Q: What does HISS give for a Ru dopant on an In site in InP (indium phosphide) (net spin 0 μB at charge +1 and 1 μB at charge 0) (remark: such barriers missed their lab check, and real ones can be far lower)?
A: The Marcus capture barrier (electron capture at charge +1) is 0.42 eV, the classical capture barrier from the configuration-coordinate curves (hole capture at charge 0) is 0.48 eV and the Marcus capture barrier (hole capture at charge 0) is 0.40 eV.

Task: estimate the PBEsol ΔSCF on HSE06 geometries result for an O atom (bonded to 2 Si at 1.63 Å with an angle of 131°; 4.9 Å from the defect's centre; 5.5 Å into the amorphous SiO2 from the other interface) at an O vacancy (charge 0; 3.0 Å into the amorphous SiO2 from the interface) in a stack of SiO₂ on InGaZnO₄ (both amorphous) (remark: atoms' shifts narrowly missed their lab check; one small model of the interface; includes this model's interface dipole).
Answer: core-level O 1s binding-energy shift (relative to the mean line inside the amorphous InGaZnO4 without the defect) 1.43 eV, initial-state part of the O 1s shift (relative to the mean line inside the amorphous InGaZnO4 without the defect) -0.35 eV and final-state (screening) part of the O 1s shift (relative to the mean line inside the amorphous InGaZnO4 without the defect) 1.78 eV

Task: estimate the harmonic transition-state theory on RPBE//rev-vdW-DF2 result for the SiH₂Cl₂* → SiH₂Cl* + Cl* step on PtSi(011) with Si termination, axes b < a < c, and 17.7 Pt per nm² preadsorbed (1.58 nm² cell) (remark: an adsorbed state may be short-lived; it may split as it lands; the path may rise further; only an estimate, as no saddle converged; further bonds break past the saddle; the reactant is unbound in this method, so this means little).
Answer: log10 of the forward rate constant in s⁻¹ (200 °C) 11.6, log10 of the forward rate constant in s⁻¹ (300 °C) 11.7 and log10 of the forward rate constant in s⁻¹ (400 °C) 11.8

Task: estimate the rev-vdW-DF2 result for CH2OH adsorbed on Ru(10-15) precovered with 1.8 (EtCp) per nm² (1.69 nm² cell).
Answer: shortest bond from adsorbate C to surface Ru 2.14 Å, shortest bond from adsorbate H to surface Ru 1.90 Å, longest C-H bond length within the adsorbate 1.19 Å, C-O bond length within the adsorbate 1.41 Å and O-H bond length within the adsorbate 0.99 Å

Task: estimate the r2SCAN+rVV10 result for the reaction Si-O + H2S → Si-SH + H-O of one molecule with one Si-O bond in organosilicate glass (SiCOH) with one methyl group to three Si (modelled as Si30C10O55H30) (at one 1.63 Å bond picked for a low product, with the attacked Si bonded to 3 O and 1 C, and the leaving O to 2 Si at an angle of 151° to the bond) (remark: the glass is a bond-switching model).
Answer: zero-point correction to the energy of the molecule beside the bond before it reacts (relative to the free gas and the empty glass) 0.08 eV, zero-point correction to the transition-state energy (relative to the free gas and the empty glass) 0.01 eV and zero-point correction to the reaction energy (from the free gas and the empty glass) 0.13 eV

Task: estimate the rev-vdW-DF2//r2SCAN+rVV10 result for the reaction H2O(g) → O(surface) + H2(g) on O adsorbed on clean RuAl(110), coverage 4.0 nm⁻² (1.00 nm² cell) (remark: r2SCAN+rVV10 missed its lab check; a rebuilt layer, which a real surface needn't reach; r2SCAN+rVV10's magnetism here may be an artefact).
Answer: mean reaction energy (from zero up to this coverage) -1.33 eV

Q: What does rev-vdW-DF2 give for the decomposition of surface-bound MoOF₄ to surface-bound MoOF₃ and F on Mo(110) with 10.7 coadsorbed NH per nm² (1.12 nm² cell) (remark: the barrier may be too high, as the path starts above the reactants' lowest state; the layer rearranges into a higher form than its reference, and a lower one may exist)?
A: The Mo-F distance in the transition state (breaking bond) is 2.88 Å, the magnitude of the transition state's imaginary frequency (rigid slab) is 90 cm-1, the net Bader charge on the adsorbate in the transition state is -2.02 e and the zero-point correction to the forward barrier is -0.01 eV.

Q: What does optB88-vdW//rev-vdW-DF2 give for the reaction CH3C* → CH3* + C* on Ir(100) (remark: the same calculation in rev-vdW-DF2 missed its lab check)?
A: The activation barrier from the adsorbed reactant is 1.47 eV.

Q: What does r2SCAN meta-GGA give for a Ga atom (bonded to 4 O; 3.09 Å from the defect) at an O vacancy with one H 2.1 Å away (charge -1; as H on metal; the missing O was bonded to 1 In, 1 Ga and 1 Zn; the metals nearest to the vacant site are Zn at 1.5 Å, Ga at 1.6 Å, In at 2.4 Å, Ga at 3.1 Å and Zn at 3.3 Å) in amorphous indium gallium zinc oxide with an atomic ratio of In:Ga:Zn = 1:3:2 (remark: not checked against measurements; a learned potential made the glass; the structure isn't a minimum in HSE06; metals trap two of the electrons, and in HSE06 such forms are almost never as stable as charge +1; without the cell's charged background, about 0.2 eV higher per unit of positive charge; with the core hole its sign may differ)?
A: The initial-state Ga 1s binding-energy shift (relative to its element's mean in the defect-free film) is 0.27 eV and the initial-state Ga 1s binding-energy shift (relative to the same atom without the defect) is 0.10 eV.

Q: What does GGA-PBEsol give for Li-Si co-doped wurtzite AlN with 2.08% Li and 4.17% Si on the cation sites (stress-free, one quasi-random Al45Si2LiN48 cell, uniform polarization reversal through the layered hexagonal structure) (remark: the same calculation in r2SCAN+rVV10 missed its lab check; real films switch at far lower fields)?
A: The intrinsic coercive field from the path's steepest slope (forward) is 26.8 MV/cm and the intrinsic coercive field from the path's steepest slope (backward) is 26.9 MV/cm.

Q: What does r2SCAN+rVV10 give for the band of the bend of SiH bonded to Ge and two Si (2 modes per cell) at the reacting site after the step AsH3(g) → AsH2* + H* (at the two atoms of one dimer (bare Si and bare Si)) on clean Si₀.₅Ge₀.₅(001)-2×1 (2.5 nm² cell) (remark: not checked against measurements; the product may have lower forms)?
A: The infrared intensity (per cell, field normal to the surface) is 0.1 km/mol.

Q: What does r2SCAN meta-GGA give for an In dangling bond (backed by two P and one O) with added H near the interface of HfO2 on In-terminated InP(001) (1.0 Å into the InP from interface 2, the lower cation-terminated (001) face of InP against HfO2) (remark: one site in one model; the carrier is trapped on other atoms nearby; a lower structure may be missing; a form with H as a separate proton is probably lower; not checked against measurements)?
A: The binding energy (positive if bound) relative to a free H atom (charge 0 before and after) is 2.47 eV.

Task: estimate the r2SCAN meta-GGA result for a Ga atom (bonded to 5 O; 3.49 Å from the defect) at interstitial H (charge -1; as H on metal; nearest metals Zn at 1.6 Å, Zn at 2.2 Å, Zn at 2.4 Å, Zn at 2.8 Å and Ga at 2.8 Å) in amorphous Ga-Zn oxide (Ga:Zn = 1:1) (remark: such values missed their lab check; a learned potential made the glass; usually not the lowest form at this charge; includes a lasting rearrangement of the glass).
Answer: quadrupole coupling C_Q of ⁷¹Ga 14.2 MHz and field-gradient asymmetry η 0.13

Q: What does rev-vdW-DF2 give for Al_5 cluster on Si(111):H with each top-layer Si atom bonded to one H (lowest form found, unreacted with the surface) (remark: the same calculation in r2SCAN+rVV10 missed its lab check; the intact adatom is only metastable; a larger cell may hold a lower, longer shape; rests on an intact structure that is metastable against reacting with the surface; the heaped form may be barely stable, or a saddle)?
A: The binding energy per atom against isolated adatoms (positive if bound) is 0.98 eV.

Q: What does G0W0@ωB97X-D3(BJ)//ωB97X-D3(BJ) give for gaseous Mo(O)EtCl (name: chloro(ethyl)oxomolybdenum) (remark: not checked against measurements; a ground state's spin is unsure)?
A: The binding energy of occupied level 13 (counted from the highest, with levels of like energy grouped) is 21.0 eV, the binding energy of occupied level 14 (counted from the highest, with levels of like energy grouped) is 24.3 eV, the binding energy of occupied level 15 (counted from the highest, with levels of like energy grouped) is 25.3 eV and the binding energy of occupied level 16 (counted from the highest, with levels of like energy grouped) is 27.9 eV.

Q: What does DD-RSH-CAM + a hydrogenic model with r2SCAN's band mass give for a Gd dopant on a Mo site in 3R-molybdenum disulfide (remark: the carriers may be the host's own; this method missed its lab check; 4f levels left out)?
A: The transition level above valence band (0/-1) is 0.08 eV and the transition level below conduction band (0/-1) is 1.24 eV.

Q: What does RPBE//rev-vdW-DF2 give for the elementary step Si₃H₈* → SiH₃SiH₂* + SiH₃* on the Si-terminated tetragonal MoSi₂(112) slab bearing 9.7 CO species per nm² (1.24 nm² cell) (remark: the layer has a lower arrangement that the search missed; the surface itself rearranges; counts from the reactant's rearranged layer; may include a further rebuilding of the surface; only an estimate, as no saddle converged)?
A: The energy of the transition state relative to the gas-phase reactant is 3.39 eV.

Task: estimate the ωB97M-V/SMD//B3LYP-D4 with no outer waters result for the [MoO(H₂PO₄)(OH)₂(H₂O)₂] species in an aqueous medium (distorted octahedral, doublet, ligand bound by 1 phosphoryl O, protonated at phosphoryl O ×2; ligand, in any protonation state: phosphate).
Answer: Wiberg bond order from Mo to the ligand's phosphoryl O 0.47, Wiberg bond order from Mo to oxo 1.91, lowest Wiberg bond order from Mo to hydroxide 0.70, highest Wiberg bond order from Mo to hydroxide 0.77, lowest Wiberg bond order from Mo to water 0.16 and highest Wiberg bond order from Mo to water 0.30

Task: estimate the HSE06 hybrid DFT result for a Pt dopant on a Ga site in GaAs (gallium arsenide) (charge -2, spin 1/2, about Cs symmetry, nucleus: Pt with 4 As at 2.41 to 2.42 Å, part of the defect and with the most spin).
Answer: net spin on the atom (in its Voronoi cell) 0.434 electrons, net s spin on the atom (in its PAW sphere) 0.003 electrons, net p spin on the atom (in its PAW sphere) 0.015 electrons and net d spin on the atom (in its PAW sphere) 0.306 electrons

Task: estimate the LAK + defect scattering theory result for the vacancy-N pair (V_Ca–Nᵢ) in Al₂Ca [Fd3̄m] (remark: not checked against measurements; a host atom left its site as it relaxed).
Answer: residual resistivity in the dilute limit 20.8 μΩ cm per at.%

Task: estimate the r2SCAN ΔSCF result for a Ga atom (neighbours O at 1.86, 1.93, 1.95 and 2.04 Å; H at 1.64 Å; nearest metal Ga at 3.09 Å; 1.64 Å from the defect) at an O vacancy holding one H (charge -1; as H on metal; the missing O was bonded to 3 Ga; nearest metals Ga at 2.0 Å, Ga at 2.0 Å, Ga at 2.6 Å, Ga at 2.7 Å and Ga at 3.0 Å) in amorphous Ga2O3 (remark: not checked against measurements; a learned potential made the glass; metals trap two of the electrons; without the cell's charged background, about 0.2 eV higher per unit of positive charge).
Answer: core-level Ga 2p binding-energy shift (relative to its element's mean in the defect-free film) -0.41 eV

Task: estimate the r2SCAN meta-GGA result for an O atom (bonded to 4 In; 3.19 Å from the defect) at interstitial H (charge +1; as a hydroxyl; nearest metals In at 2.7 Å, Zn at 2.7 Å, In at 2.8 Å, In at 2.9 Å and In at 3.2 Å) in amorphous InZnO_x (In/Zn = 5/1) (remark: not checked against measurements; a learned potential made the glass; includes a lasting rearrangement of the glass; without the cell's charged background, about 0.2 eV higher per unit of positive charge; with the core hole its sign may differ).
Answer: initial-state O 1s binding-energy shift (relative to its element's mean in the defect-free film) 0.39 eV and initial-state O 1s binding-energy shift (relative to the same atom without the defect) -0.05 eV

Task: estimate the r2SCAN on HSE06 geometries result for the vacancy-S pair (V_O–S_O) in monoclinic hafnium oxide [P2₁/c] (charge -1, spin 1/2, on the O site with 3 Hf at a mean 2.08 Å and the O site with 3 Hf at a mean 2.08 Å, about C1 symmetry, nucleus: S with 4 Hf at 2.37 to 3.03 Å and 1 O at 2.72 Å, part of the defect, 2.37 Å from the atom with the most spin) (remark: this charge is never the stable one; the isotropic part lacks core polarization).
Answer: isotropic ³³S hyperfine coupling a -1.15 MHz and axial ³³S hyperfine coupling b (A∥ = a + 2b) 0.65 MHz

Q: What does r2SCAN meta-GGA give for an isolated 0.61 nm thick (112) slab of Pt₂Si (diplatinum silicide) [I4/mmm] (3 atomic layers, 300 K, current along [11-1]) (remark: not checked against measurements)?
A: The ballistic conductance per width is 5.53 G₀/nm, the ballistic conductance per cross-sectional area is 0.701 ×10¹⁵ S/m², the ratio to the bulk's ballistic conductance per area is 0.871 and the ratio to the bulk's conductivity (at the same constant relaxation time) is 0.831.